DFT results

Q: What does SCAN+rVV10 give for a neutral Ti-on-Ca antisite in Ca2TiO4 in Fddd (28-atom cell)?
A: The net spin moment of the cell is 2 μB and the largest spin moment on one atom is 1.507 μB.

Task: estimate the LDA+U result for S substituting for Cl (2-fold site) in K2PuCl6 in C2/m (1 in 24) (remark: doubtful).
Answer: net spin moment of the cell 15 μB and largest spin moment on one atom 3.995 μB

Task: estimate the HSEsol result for a neutral C vacancy in a sheet of CoC4N2H4Cl2 (26-atom cell) (remark: doubtful).
Answer: computed widest gap near the Fermi level 2.078 eV and computed gap between filled and empty levels 2.078 eV

Task: estimate the sX-LDA result for a (010)-oriented surface of GaAlBAs3 in Cm, no. 8 (9.4 Å slab).
Answer: computed smallest direct gap 1.407 eV

Task: estimate the HSEsol+SOC result for a two-dimensional crystal of Hf2ZrS3Se3 in P31m, no. 157 (3 layers thick).
Answer: computed band gap 1.16 eV

Task: estimate the r²SCAN result for the point defect V_Y⁰ in Y3PdNiCuAl3 in P3, no. 143 (27-atom supercell).
Answer: mean outward shift of the defect site's first shell of neighbours -0.044 Å and largest shift of a host atom 0.121 Å

Task: estimate the r²SCAN+SOC result for a (10-10)-oriented surface of AuCu in R-3m, no. 166 (12.2 Å slab).
Answer: work function 4.88 eV

Q: What does GGA-PBEsol give for Sn substituting for Zr (next to 3 S and 3 Se) in a sheet of Zr2TiS3Se3 (1 in 6) (remark: doubtful)?
A: The electron affinity is 5.86 eV.